DFT results

| Crystal | Symmetry | System | Method | Remark | Result |
|---|---|---|---|---|---|
| Si2N2O | Cmc21 | Ge on Si's site, net spin 0 μB at charge 0 and 1 μB at charge -1 | HISS | one charge is never the lowest (negative U) | mass-weighted displacement ΔQ between the charge states (0/-1) 3.82 amu^½ Å; largest displacement of an atom between the charge states (0/-1) 0.59 Å |
| wurtzite GaN | P63mc | Ca on Ga's site next to P on N's site, net spin 1 μB at charge 0 and 0 μB at charge -1 | DD-r2SCAN | the pair isn't bound at some charges | mass-weighted displacement ΔQ between the charge states (0/-1) 2.20 amu^½ Å; largest displacement of an atom between the charge states (0/-1) 0.18 Å |
| zinc-blende CSi | - | interstitial Si, net spin moment: 0 μB for charge +4, 1 μB for charge +3 | HISS | - | mass-weighted displacement ΔQ between the charge states (+4/+3) 0.35 amu^½ Å; largest displacement of an atom between the charge states (+4/+3) 0.02 Å |
| monoclinic HfO$_{2}$ | - | Lu-Lu pair (Lu$_{\mathrm{Hf}}$–Lu$_{\mathrm{Hf}}$), total magnetization (μB): 0 for q = 0, 1 for q = -1, metastable minimum for q = -1 | DFT (r2SCAN) | one charge is never the lowest (negative U) | mass-weighted displacement ΔQ between the charge states (0/-1) 7.74 amu^½ Å; largest displacement of an atom between the charge states (0/-1) 1.46 Å |
| MgO | - | Zr-on-Mg substitution, net spin moment: 1 μB for charge +1, 2 μB for charge 0 | HISS | - | mass-weighted displacement ΔQ between the charge states (+1/0) 1.11 amu^½ Å; largest displacement of an atom between the charge states (+1/0) 0.11 Å |
| ordered Hf$_{0.5}$Zr$_{0.5}$O$_{2}$ | Pc | W-H pair (W$_{\mathrm{Hf}}$–H$_{\mathrm{i}}$), net spin moment: 0 μB for charge +3, 1 μB for charge +2 | DFT (r2SCAN) | the pair isn't bound at some charges | mass-weighted displacement ΔQ between the charge states (+3/+2) 1.85 amu^½ Å; largest displacement of an atom between the charge states (+3/+2) 0.13 Å |
| α-Al2O3 | R-3c | Tc on Al's site, net spin 1 μB at charge +3 and 2 μB at charge +2 | HISS | - | mass-weighted displacement ΔQ between the charge states (+3/+2) 1.19 amu^½ Å; largest displacement of an atom between the charge states (+3/+2) 0.13 Å |
| diamond cubic Si | Fd-3m | Ge on Si's site next to interstitial F, net spin 1 μB at charge 0 and 0 μB at charge -1, in a metastable form at charge 0 | hybrid DFT (HSE06) | one charge is never the lowest (negative U); the pair isn't bound at some charges | mass-weighted displacement ΔQ between the charge states (0/-1) 1.37 amu^½ Å; largest displacement of an atom between the charge states (0/-1) 0.11 Å |
| alpha-quartz O$_{2}$Si | - | S-Zr pair (S$_{\mathrm{O}}$–Zr$_{\mathrm{Si}}$), total magnetization (μB): 0 for q = +2, 1 for q = +1, metastable minimum for q = +1 | HISS | it has rearranged away from the named sites | mass-weighted displacement ΔQ between the charge states (+2/+1) 12.64 amu^½ Å; largest displacement of an atom between the charge states (+2/+1) 1.11 Å |